patrónite (vanadium tetrasulphide), (11-1) face by r2SCAN+rVV10 → surface energy 0.16 J/m2
Bi3SbS6 (P21/m) by HSE06 → theoretical least direct gap 1.65 eV, theoretical band gap with spin-orbit coupling 1.24 eV, density 5.77 g/cm³, energy above competing phases 25 meV/atom